Computed values

BaMnCoP2, (100)-cut slab, thickness ≈ 8 Å, Cu substituted for the outermost Mn by DFT-PBEsol -> electron work function 3.76 eV
La3Al3Ga in Imm2, #44 by SG4 -> density of states within about 0.4 eV of the Fermi energy 1.012 states/eV per atom, alloy formation enthalpy from the Immm parent compounds La3Ga4 and La3Al4 -2.495 meV atom⁻¹
Cs2V5O13 in I4mm, #107, neutral Vac_O (site 4 of 4), 40-atom supercell by PBEsol+DMFT -> highest long-lived on-site d-electron moment in the paramagnetic (PM) phase 0.891 Bohr magnetons, largest unscreened (instantaneous) d-shell local moment 1.623 Bohr magnetons
Sc2RuAl3 in P6_3/mmc, #194, (10-10) surface, film thickness 13.7 Å by r2SCAN+SOC -> electron work function 3.54 eV
RbNaS in P4/nmm, #129 by DD-PBE0 -> computed widest DOS gap near the Fermi level E_F 4.232 eV, computed electronic gap between occupied and empty levels 4.232 eV
RbKAgP in P2_1/m, #11, neutral V_K, 32-atom cell, μ_i = μ_i(pure element) by DFT-PBEsol -> E_form 1.38 eV
In3Sn4 in I4/mmm, Ga substituting for In (next to 8 In and 4 Sn), 1 in 15 by DFT-PBEsol -> density of states within about 0.4 eV of the Fermi energy 0.496 states/eV per atom
Sr2Zn6Ga3 in P-62m, #189, (10-10) surface, film thickness 13.3 Å by DFT-PBEsol -> electron work function 3.27 eV
RuRhCoAl3 in P3m1, Cd substituting for Al (next to 6 Al, 3 Co, 2 Rh and 3 Ru), 1 in 18 by r2SCAN+rVV10 (remark: doubtful: it includes the strain energy of another functional's geometry) -> energy of substitution 2.89 eV
Ba2AuO2I in R-3m, (11-20) surface, 4.3 Å film by DFT-HSE06 -> surface energy per unit area 0.35 J/m2
Ni6Cu5Al in Immm, #71 by DFT-r2SCAN (remark: doubtful: it includes the strain energy of another functional's geometry) -> formation energy from the elements -0.08 eV per atom
melilite-type Ba2MgGe2O7, In_Ge, on 1 of 4 sublattice sites by DFT-HSE06 -> computed widest DOS gap near the Fermi level E_F 3.820 eV, computed electronic gap between occupied and empty levels 0.629 eV, total spin magnetic moment of the cell 1 Bohr magnetons, largest on-site spin moment 0.610 Bohr magnetons
CsVMo2O8 in P-3m1, #164 by DFT-PBEsol -> computed bandgap 0.00 eV
BaNiGe in Pnma, (010) surface, 4.2 Å film by HISS+SOC -> VBM depth below vacuum 2.71 eV
ordered Hg0.6Zn0.4Se in Cm, #8, Li_Hg (site 2 of 3), on 1 of 9 sublattice sites by DFT-r2SCAN (remark: doubtful) -> energy of substitution -1.30 eV
Sr2RhGa in R3m, (11-20) surface, 8.6 Å film by DFT-r2SCAN -> surface energy per unit area 0.69 J/m2
Ti3TaNb2Ru6 in P-3m1, (10-10) surface, 7.6 Å film by HISS (remark: doubtful: it includes the strain energy of another functional's geometry) -> surface energy per unit area 2.86 J/m2
BaCa2LaAg4 in R-3m, #166, neutral La_Ca, 32-atom cell, μ_i = μ_i(pure element) by MACE-MPA-0 (machine-learned potential) -> E_form 0.29 eV
RhPd4 in R-3m, #166, (10-11) surface, film thickness 7.1 Å by DFT-PBEsol -> electron work function 5.08 eV
Fe2CoGaC in P2/m, #10, B_C, on 1 of 6 sublattice sites by DFT-HSE06 -> density of states within about 0.4 eV of the Fermi energy 0.260 states/eV per atom, spin polarisation in the vicinity of the Fermi level 6.42 %, total spin magnetic moment of the cell 39.15 Bohr magnetons, largest on-site spin moment 2.792 Bohr magnetons
Sc3Rh in Pnma, #62, (010) surface, film thickness 12.6 Å by optPBE-vdW (remark: doubtful: it includes the strain energy of another functional's geometry) -> surface energy per unit area 1.34 J/m2
L12 Mn3Sb in Pm-3m by LDA+SOC -> density of states within about 0.2 eV of the Fermi energy 1.482 states/eV per atom, largest on-site spin moment 2.720 Bohr magnetons, highest atom-resolved orbital moment m_L in absolute value 0.020 Bohr magnetons
Ir2Ni in I4/mmm, #139, (001) surface, film thickness 16.2 Å by vdW-DF-C09 (remark: doubtful: it includes the strain energy of another functional's geometry) -> surface energy per unit area 3.91 J/m2
Zr4AlC2Sb in P-6m2, neutral Zr-on-Sb antisite, 32-atom cell by DFT-PBEsol -> density of states within about 0.4 eV of the Fermi energy 0.505 states/eV per atom